Computed values

When the Y-Ni-Rh-Pt compound YNi$_{2}$RhPt$_{2}$ (Cmmm, orthorhombic) (compare: mixture) is calculated with PBE against the same mixture, the PBE energy relative to the mixture of competing phases is 20 meV per atom.